DFT results

| crystal | case | method | remark | result |
|---|---|---|---|---|
| amorphous SiO2 surface bearing 4.1 OH groups per nm² | reaction [C2H2O2]H* + RuO4 → [C2H2O2]ORuO2(OH)* at a full inhibitor layer of acetic acid (bound by AcOH + OH* → C2H3O2* + H2O; 3.4 per nm²), less one molecule per cell,, supercell area 1.45 nm², p_gas = 10 Pa | transition-state theory on rev-vdW-DF2//r²SCAN+rVV10 | not checked against measurements; one patch of a glass that a learned potential made; the slab has a lower form; with estimated vibrations | log10 of the net rate per site in s⁻¹, ignoring competing reactions (150 °C) -10.6; log10 of the net rate per site in s⁻¹, ignoring competing reactions (250 °C) -8.6; log10 of the net rate per site in s⁻¹, ignoring competing reactions (350 °C) -7.3 |
| amorphous HfO2 surface bearing 6.7 OH groups per nm² | reaction C3H9OSi* + H2O → C3H10OSi + OH* at a full inhibitor layer of hexamethyldisilazane (bound by SiMe3(NHSiMe3) + H* → SiC3H9* + SiC3H11N; 2.5 per nm²), supercell area 1.19 nm², p_gas = 10 Pa | transition-state theory on r²SCAN+rVV10 | this method missed its lab check on layers' densities and losses; one patch of a glass that a learned potential made | log10 of the net rate per site in s⁻¹, ignoring competing reactions (150 °C) -0.2; log10 of the net rate per site in s⁻¹, ignoring competing reactions (250 °C) 0.0; log10 of the net rate per site in s⁻¹, ignoring competing reactions (350 °C) 0.1; log10 of the net rate per site in s⁻¹, ignoring competing reactions (450 °C) 0.1 |
| pristine TiN(100) | reaction [C4H9S]* + MoOCl4 → Cl* + [C4H9S]MoOCl3* at a full inhibitor layer of butanethiol (bound by BuSH → C4H9S* + ½ H2; 5.6 per nm²), less one molecule per cell,, supercell area 1.78 nm², p_gas = 10 Pa | transition-state theory on r²SCAN+rVV10 | not checked against measurements; from a constrained structure, not a true saddle; in the adsorbed product the ligand only bridges to the surface; other bonds change too; the adsorbed precursor is ionized, so this holds only at about one per cell; the product can fall back, so it assumes a further step that takes 1 s; the reference layer relaxed to a lower form; the top may be a constrained point on the way into the layer; with estimated vibrations | log10 of the net rate per site in s⁻¹, ignoring competing reactions (250 °C) 1.3; log10 of the net rate per site in s⁻¹, ignoring competing reactions (400 °C) -2.2; log10 of the net rate per site in s⁻¹, ignoring competing reactions (550 °C) -4.4 |
| amorphous Si3N4 with 4.3 NH2 and 4.3 NH per nm² | reaction Ru(tmm)(CO)3 → Ru(tmm)(CO)2* + CO (Ru(tmm)(CO)3 = tricarbonyl(trimethylenemethane)ruthenium) at a full inhibitor layer of butyltrihydroxysilane (bound by Si(nBu)(OH)3 + NH2* → SiC4H11O3* + NH3; 3.4 per nm²), 1.16 nm² cell, gas at 10 Pa | transition-state theory on HSE06-D3(BJ)//r²SCAN+rVV10 | not checked against measurements; from a constrained structure, not a true saddle; its edge-sharing tetrahedra may be unusually reactive; one patch of a glass that a learned potential made; the final products' energy is unknown; the slab has a lower form; with estimated vibrations | log10 of the net rate per site in s⁻¹, ignoring competing reactions (150 °C) -48.4; log10 of the net rate per site in s⁻¹, ignoring competing reactions (250 °C) -39.2; log10 of the net rate per site in s⁻¹, ignoring competing reactions (350 °C) -32.9 |
| clean (0001) surface of ruthenium | reaction Ru(dmbd)(CO)3 → C9H9O3Ru* + H* (by C-H scission; Ru(dmbd)(CO)3 = tricarbonyl(2,3-dimethylbutadiene)ruthenium) at a full inhibitor layer of ethanol (bound by EtOH → C2H5O* + ½ H2; 5.7 per nm²), less one molecule per cell,, supercell area 1.57 nm², p_gas = 10 Pa | transition-state theory on rev-vdW-DF2//r²SCAN+rVV10 | not checked against measurements; an unconfirmed saddle; assumes that the H is carried off; the inhibitors move aside, over an unknown barrier; with estimated vibrations | log10 of the net rate per site in s⁻¹, ignoring competing reactions (150 °C) -17.6; log10 of the net rate per site in s⁻¹, ignoring competing reactions (250 °C) -14.8; log10 of the net rate per site in s⁻¹, ignoring competing reactions (350 °C) -12.9 |
| amorphous Al2O3 surface bearing 7.2 OH groups per nm² | reaction O-H* + MoO2Cl2 → O-MoO2Cl* + HCl at a full inhibitor layer of butyltrihydroxysilane (bound by Si(nBu)(OH)3 + OH* → SiC4H11O3* + H2O; 3.6 per nm²), less one molecule per cell,, supercell area 1.11 nm², p_gas = 10 Pa | transition-state theory on rev-vdW-DF2//r²SCAN+rVV10 | not checked against measurements; an unconfirmed saddle; one patch of a glass that a learned potential made; the separated products may be too high; the slab has a lower form; with estimated vibrations | log10 of the net rate per site in s⁻¹, ignoring competing reactions (250 °C) 4.0; log10 of the net rate per site in s⁻¹, ignoring competing reactions (400 °C) 3.3; log10 of the net rate per site in s⁻¹, ignoring competing reactions (550 °C) 2.8 |
| bare W(110) | reaction [S]* + SiH2(NEt2)2 → NEt2* + [S]SiH2(NEt2) (SiH2(NEt2)2 = bis(diethylamino)silane) at a full inhibitor layer of butanethiol (bound by BuSH → C4H9* + S* + ½ H2; 2.7 per nm²), 1.48 nm² cell, gas at 10 Pa | transition-state theory on r²SCAN+rVV10 | not checked against measurements; from a constrained structure, not a true saddle; the final products' energy is unknown; with estimated vibrations | log10 of the net rate per site in s⁻¹, ignoring competing reactions (150 °C) -32.0; log10 of the net rate per site in s⁻¹, ignoring competing reactions (250 °C) -26.6; log10 of the net rate per site in s⁻¹, ignoring competing reactions (350 °C) -22.9 |